A Si atom (in C3H9Si; bonded to 3 C, and to O of the surface) of reacted SiMe3Cl (split into C3H9Si (on O) and Cl (on Al)) on hydroxylated α-Al$_2$O$_3$(1-102) substrate with 4.1 × 10¹⁴ terminal and 4.1 × 10¹⁴ bridging OH groups per cm² (coverage 0.82 × 10¹⁴ cm⁻²) was studied in r²SCAN+rVV10 (remark: other products may be lower), where its length of the shortest silicon–carbon bond equals 1.85 Å, its longest Si–C bond length equals 1.86 Å, its distance from adsorbate Si to the bonded surface O atom equals 1.71 Å and its z coordinate relative to the highest non-hydrogen atom of the slab without adsorbate equals 1.5 Å.
A Si atom (in a molecule with no bond to the surface; bonded to 4 C) of intact adsorbed SiMe4 on pristine am-InGaZnO$_4$ surface (coverage 0.86 × 10¹⁴ cm⁻²) was studied in r²SCAN+rVV10 (remark: one small patch, and a learned potential made the glass), where its length of the shortest silicon–carbon bond equals 1.86 Å, its longest Si–C bond length equals 1.90 Å and its z coordinate relative to the highest non-hydrogen atom of the slab without adsorbate equals 1.9 Å.